Br3CsF3In2Rb in No. 160; LDA; mean electron mass 0.65 m_e
ordered In0.5Ga0.5Se0.5Te0.5 in No. 160, 2D form, thickness of 2 layers; PBE+D3(BJ); mean electron mass 0.13 m_e
h-tungsten(VI) oxide in No. 191; GGA-PBE; mean electron mass 0.26 m_e; vs measured: WO3 (P21/c): electron mass 0.9 m_e (298 K, approximate value)
gold monobromide (AuBr) in No. 138, 2D form, thickness of 3 layers; PBE+D3(BJ); mean electron mass 0.65 m_e
scandium aluminate (ScAlO3) in No. 74; r²SCAN; mean electron mass 1.62 m_e
ordered Sc0.5In0.5N in No. 166; r²SCAN; mean electron mass 0.72 m_e
W2MoS3Se3 in Cm, sheet, 1 layer; PBE+D3(BJ); mean electron mass 0.48 m_e
ordered MgSi0.5Ge0.5O3 in No. 8; GGA-PBEsol; mean electron mass 0.37 m_e